DFT results

- Mg2Hf2SbAs (Cmcm): r2SCAN+rVV10 (remark: doubtful: it includes the strain energy of another functional's geometry) energy of mixing from MgHfSb and MgHfAs in the I4/mmm structure 21.52 meV/atom